DFT results

Crystal & Functional & Activation energy from the adsorbed reactant [eV] \\
\hline
CH$_3$N(C)CHCNC(ads) → CH$_3$N(C)CHC(ads) + CN(ads) on Co(0001) & RPBE//rev-vdW-DF2 & 0.60 \\